Ag16MgSr2 (R3m, rhombohedral)
functional: r2SCAN
mean atomic volume: 20.1 Å³ per atom

Ga4SiSe7 (Pc)
functional: r²SCAN+rVV10
mean atomic volume: 25.9 Å³ per atom

Nb2RuSi2 (C2/m, monoclinic)
functional: r2SCAN
mean atomic volume: 15.2 Å³ per atom

Ca2Ge2Rh5Sc (P4/mbm, tetragonal)
functional: r2SCAN
mean atomic volume: 17.2 Å³ per atom

CaGa12Pd6 (R-3m, rhombohedral)
functional: r2SCAN
mean atomic volume: 17.0 Å³ per atom

InNbZr2 (P4/mmm, tetragonal)
functional: r2SCAN
mean atomic volume: 21.1 Å³ per atom

Fe3IrPd12 (P4/mmm, tetragonal)
functional: r2SCAN
mean atomic volume: 14.5 Å³ per atom

La2MgPt4Sb3 (P-4m2)
functional: r2SCAN
mean atomic volume: 22.3 Å³ per atom

Cl8CsH2V (C2/m, monoclinic)
functional: r²SCAN+rVV10
mean atomic volume: 25.2 Å³ per atom

AmAtO (P4/nmm, tetragonal)
functional: r²SCAN+rVV10
mean atomic volume: 25.9 Å³ per atom

Al3LaY5 (P-62m, hexagonal)
functional: r2SCAN
mean atomic volume: 27.3 Å³ per atom

Cl6CsMnMo (P312, trigonal)
functional: r²SCAN+U+rVV10
mean atomic volume: 31.4 Å³ per atom

P2TeY3 (P6_3/mmc, hexagonal)
functional: r²SCAN+rVV10
mean atomic volume: 24.7 Å³ per atom

Ni2PdRh (Pmmm, orthorhombic)
functional: r2SCAN
mean atomic volume: 12.7 Å³ per atom

As4HfLa3 (Cmmm, orthorhombic)
functional: r²SCAN+rVV10
mean atomic volume: 26.4 Å³ per atom

CaLa2Ru (P2_1/m, monoclinic)
functional: r2SCAN
mean atomic volume: 34.2 Å³ per atom

Ca2IrRh3Si4 (P-4m2, tetragonal)
functional: r2SCAN
mean atomic volume: 16.6 Å³ per atom

B4Co4MgSc (P4/mmm, tetragonal)
functional: r2SCAN
mean atomic volume: 9.9 Å³ per atom

CuINiO6 (P4_2nm, tetragonal)
functional: r2SCAN
mean atomic volume: 10.3 Å³ per atom

Bi2F12Pb3 (P1, triclinic)
functional: r2SCAN
mean atomic volume: 15.6 Å³ per atom

Ca3Ni2Si4 (C2/m)
functional: r2SCAN
mean atomic volume: 19.7 Å³ per atom

CuFe3O16P4 (Pm, monoclinic)
functional: r²SCAN+U
mean atomic volume: 11.7 Å³ per atom

AgLa3Ru2 (P4/mmm, tetragonal)
functional: r2SCAN
mean atomic volume: 24.1 Å³ per atom

Co4Y3 (Immm, orthorhombic)
functional: r2SCAN
mean atomic volume: 19.3 Å³ per atom